First-principles data

formula  functional  remark  Mo-F distance in the transition state (breaking bond) [Å]  F-Al distance in the transition state (forming bond) [Å]  magnitude of the transition state's imaginary frequency (rigid slab) [cm-1]  net Bader charge on the adsorbate in the transition state [e]  zero-point correction to the forward barrier [eV]
MoO$_{2}$F$_{2}$(a) + AlH$_{3}$(a) → AlH$_{3}$F(a) + MoO$_{2}$F(a) on a Mo(110) surface  rev-vdW-DF2  a much lower path may exist; DFT didn't follow the whole path; a reactant or product has no intact minimum  1.89  4.46  96  -2.20  -0.02